DFT results

Formula	Space group	Method	Formation enthalpy [eV per atom]	experiment
Cs2LiNbS4	P-1	r2SCAN+rVV10	-1.48	-
AgScSnSe4	Imma	r2SCAN+rVV10	-0.91	-
InGaVF6	P312	r2SCAN+U	-2.68	-
BiAl2S4	P4/nnc	DFT-r2SCAN	-1.03	-
Ag(BF4)F	C2/c	DFT-r2SCAN	-2.32	-
Sr4Ti3Nb2O15	R-3m	DFT-r2SCAN	-3.30	-
BaPdTeO6	P312	DFT-r2SCAN	-1.51	-
FeSbSe	P21/c	DFT-r2SCAN	-0.14	-
IrSbS4	C2/m	r2SCAN+rVV10	-0.43	-
SrSb2O4	C2/m	r2SCAN+rVV10	-2.06	-
Ag3F4	P63/m	DFT-r2SCAN	-1.21	-
CrO(SeO4)	P-1	DFT-r2SCAN	-1.21	-
RbLi2Ga2(BO3)3	P2/c	DFT-r2SCAN	-2.41	-
ZnCl2 (zinc chloride)	I-42d	r2SCAN+rVV10	-1.42	formation enthalpy -415.3 kJ/mol (α, 298 K)
YAl2N3	Cmc21	DFT-r2SCAN	-1.64	-
AgSb2F12	P-1	r2SCAN+rVV10	-2.26	-
LuCuAs2	P4/nmm	DFT-r2SCAN	-0.84	-
AlWO4	Cmmm	r2SCAN+U	-2.67	-
V4O7F5	P1	r2SCAN+U	-2.56	-
KBe2B3O7	C2/c	DFT-r2SCAN	-2.70	-
Li6Nb2O7	P-1	DFT-r2SCAN	-2.44	-
ThRh2B2C	I4/mmm	DFT-r2SCAN	-0.74	-
Li2O2	Pnma	DFT-r2SCAN	-1.51	Li2O2 (P63/mmc): formation enthalpy -151.7 kcal/mol (298 K)
Al2WO6	P-31m	DFT-r2SCAN	-2.83	-